According to LAK on r²SCAN geometries, an In atom (bonded to 5 O; 3.08 Å from the defect) at interstitial H (charge -1; as a hydroxyl; nearest metals Zn at 2.5 Å, In at 2.7 Å, Ga at 2.7 Å, Ga at 2.9 Å and Ga at 3.0 Å) in amorphous indium gallium zinc oxide with an atomic ratio of In:Ga:Zn = 2:1:2 (remark: such values missed their lab check, which had only other elements; a learned potential made the glass; it may ionize in a larger cell; metals trap two of the electrons, and in HSE06 such forms are almost never as stable as charge +1; includes a lasting rearrangement of the glass) has a ¹¹⁵In quadrupolar coupling constant C_Q of 224 MHz.

According to rev-vdW-DF2, the CHC adlayer on the Si-terminated TaSi2(10-12) surface (surface cell area 1.53 nm²) (remark: not checked against measurements) has an adsorbate formation energy averaged over the layer, 0.7 nm⁻², with chemical potentials set by CH4(g) and H2(g) of 2.13 eV, an adsorbate formation energy averaged over the layer, 2.6 nm⁻², with chemical potentials set by CH4(g) and H2(g) of 2.27 eV, an adsorbate formation energy averaged over the layer, 3.9 nm⁻², with chemical potentials set by CH4(g) and H2(g) of 2.28 eV and an adsorbate formation energy averaged over the layer, 4.6 nm⁻², with chemical potentials set by CH4(g) and H2(g) of 2.45 eV.